Within PBEsol, the band of the N-C stretch of CH2 bonded to C and N (mixed with the rock of CH3 bonded to C; the lower in wavenumber of 2 such; 2 modes per cell) at the reacting site after the step Hf(NEtMe)4 → Hf(NEtMe)3* + NEtMe* on p(2×2) asymmetric-dimer phase of bare Si(100) (A_cell = 1.2 nm²) (remark: not checked against measurements; the product may have lower forms) is found to have an infrared intensity (per cell, field normal to the surface) of 4.4 km/mol.
Within rev-vdW-DF2, the band of the C-C stretch of CH bonded to two C and Hf (mixed with the bend of CH bonded to two C and Hf; the 4th highest in wavenumber of 4 such; one mode per cell) at the reacting site after the step O-H* + Hf(MeCp)2Me(OMe) → O-Hf(MeCp)2(OMe)* + CH4 on OH-terminated α-Al₂O₃(0001) with 15.3 bridging OH nm⁻² (A_cell = 1.4 nm²) (remark: not checked against measurements; the product may have lower forms) is found to have an infrared intensity (per cell, field normal to the surface) of 0.1 km/mol.
The band of the O-H stretch of hydrogen-bonded OH2 bonded to Ga (the highest in wavenumber of 5 such; one mode per cell) on OH/H₂O-terminated GaN(0001) (3:1 ratio, all surface Ga atoms capped) (A_cell = 1.0 nm²) was studied in PBEsol (remark: not checked against measurements; the slab has an unscreened polarization field; rough, from few k-points), where its infrared intensity (per cell, summed over both in-plane directions) equals 1400 km/mol.
Within rev-vdW-DF2, the band of the bend of OH bonded to Si (mixed with the Si-O stretch of OH bonded to Si; one mode per cell) at the reacting site before the step O-H* + HfCl4 → O-HfCl3* + HCl on dried amorphous SiO2, with strained, exposed Si and 1.4 free OH per nm² (1.5 nm² cell) (remark: not checked against measurements; one small patch, and a learned potential made the glass) is found to have an infrared intensity (per cell, field normal to the surface) of 57 km/mol.
The band of the scissor of NH2 bonded to two Si (one mode per cell) at the reacting site before the step N-MoF5* + N2H4 → N-MoF4(NHNH2)* + HF (earlier: MoF6 binds at N-H and loses F as HF; one surface proton had also moved) on β-Si₃N₄(0001) with NH₂ and NH coverages of 6.0 and 6.0 nm⁻² (A_cell = 1.5 nm²) was studied in r2SCAN+rVV10 (remark: not checked against measurements), where its infrared intensity (per cell, field normal to the surface) equals 22 km/mol.
Within rev-vdW-DF2, the band of the O-H stretch of hydrogen-bonded OH2 bonded to Al (the 5th highest in wavenumber of 6 such; one mode per cell) on OH/H₂O-terminated AlN(0001) (3:1 ratio, all surface Al atoms capped) (A_cell = 1.0 nm²) (remark: not checked against measurements; the slab has an unscreened polarization field) is found to have an infrared intensity (per cell, field normal to the surface) of 2.3 km/mol.
The band of the bend of OH bonded to Ga and In (the 3rd highest in wavenumber of 3 such; 2 modes per cell) on amorphous InGaZnO4 with 6.9 OH per nm² (1.2 nm² cell) was studied in PBEsol (remark: not checked against measurements; one small patch, and a learned potential made the glass), where its infrared intensity (per cell, field normal to the surface) equals 10 km/mol.
The band of the antisymmetric N-C stretch of CH3 bonded to N (mixed with the skeletal bend at Hf bonded to three N and three Ru; one mode per cell) at the reacting site after the step Hf(NMe2)4 → Hf(NMe2)3* + NMe2* on clean Ru(0001) surface (A_cell = 1.0 nm²) was studied in r2SCAN+rVV10 (remark: not checked against measurements; the product may have lower forms), where its infrared intensity (per cell, field normal to the surface) equals 3.8 km/mol.
The band of the rock of CH2 bonded to C and N (mixed with the rock of CH3 bonded to C; rock of CH3 bonded to N; the higher in wavenumber of 2 such; 2 modes per cell) at the reacting site after the step Ge-H* + Hf(NEtMe)4 → Ge-Hf(NEtMe)3* + HNEtMe on H/Ge(100)-(2×1) at 1 ML coverage (one H on each dimerized Ge) (A_cell = 1.3 nm²) was studied in rev-vdW-DF2 (remark: not checked against measurements; the product may have lower forms), where its infrared intensity (per cell, field normal to the surface) equals 5.7 km/mol.
The band of the O-H stretch of OH bonded to Hf (2 modes per cell) at the reacting site before the step Mo(CO)6 → Mo(CO)5* + CO on hydroxylated monoclinic HfO2(-111), with 2.3 terminal OH and 2.3 bridging OH per nm² (1.3 nm² cell) was studied in r2SCAN+rVV10 (remark: not checked against measurements), where its infrared intensity (per cell, field normal to the surface) equals 27 km/mol.
The band of the Ge-H stretch of GeH bonded to two Ge and Si (one mode per cell) at the reacting site before the step Si-H* + Hf(NMe2)4 → Si-Hf(NMe2)3* + HNMe2 on H-saturated Si₀.₅Ge₀.₅(100)-(2×1) with one H per dimerized surface atom (A_cell = 1.2 nm²) was studied in PBEsol (remark: not checked against measurements; one random arrangement of the alloy; rough, from few k-points), where its infrared intensity (per cell, summed over both in-plane directions) equals 56 km/mol.